First-principles data

GaNi3O7 [P-1]
functional: r2SCAN meta-GGA
B0: 127 GPa

TiUPa [P-3m1]
functional: r2SCAN meta-GGA
B0: 112 GPa

ScCaO2 [Fd-3m]
functional: r2SCAN meta-GGA
B0: 154 GPa

InTi2N MAX phase
functional: r2SCAN meta-GGA
B0: 150 GPa

Ga2Se5 [Pnn2]
functional: r2SCAN+rVV10
B0: 29 GPa

CaTe2 [Pa-3]
functional: r2SCAN meta-GGA
B0: 32 GPa

PtPHSe [Pc]
functional: r2SCAN meta-GGA
B0: 37 GPa

VW2B6 [R-3m]
functional: r2SCAN+rVV10
B0: 321 GPa

NiLaPO [P4/nmm]
functional: r2SCAN meta-GGA
B0: 103 GPa

Bi3Pt2IrMg3 [P3m1]
functional: r2SCAN+rVV10
B0: 97 GPa

Be2LiNa3F8 [C2/c]
functional: DFT (PBEsol)
B0: 47 GPa

half-Heusler SnCoV [F-43m]
functional: r2SCAN meta-GGA
B0: 163 GPa

W4Li2O8I3Br7 [P-1]
functional: r2SCAN+rVV10
B0: 21 GPa

TiGe [Pnma]
functional: DFT (PBEsol)
B0: 139 GPa

ZnGeN2 (zinc germanium nitride) [I-42d]
functional: r2SCAN meta-GGA
B0: 187 GPa

Ta4Ir4Rb3CsO24 [Pmm2]
functional: r2SCAN meta-GGA
B0: 116 GPa

Cu2SrGe2 [I4/mmm]
functional: r2SCAN+rVV10
B0: 84 GPa

NiBe [Pm-3m]
functional: r2SCAN meta-GGA
B0: 200 GPa

SnTiF6 [P1]
functional: r2SCAN meta-GGA
B0: 16 GPa

VCr3Si [R3m]
functional: r2SCAN meta-GGA
B0: 153 GPa

Zr4C3O [Pm-3m]
functional: r2SCAN meta-GGA
B0: 234 GPa

BNH [Cm]
functional: r2SCAN+rVV10
B0: 48 GPa

Sc2NaAsS2 [R-3m]
functional: r2SCAN meta-GGA
B0: 62 GPa

Co2Ni2Pt [I4/mmm]
functional: r2SCAN meta-GGA
B0: 223 GPa

IrO2 (iridium oxide) [Pa-3]
functional: r2SCAN meta-GGA
B0: 321 GPa

Nb13Ta6Bi4O13 [P4mm]
functional: r2SCAN meta-GGA
B0: 165 GPa

InBiS3 [Pnma]
functional: r2SCAN meta-GGA
B0: 35 GPa

Zn2PI [Pna21]
functional: r2SCAN+rVV10
B0: 45 GPa

BeCoB [P-62m]
functional: r2SCAN meta-GGA
B0: 237 GPa

SiB6As [P-1]
functional: r2SCAN+rVV10
B0: 160 GPa

Ta2Nb2V7Ge [P-3m1]
functional: r2SCAN meta-GGA
B0: 199 GPa

La2AsCl2 [R-3m]
functional: DFT-LDA
B0: 31 GPa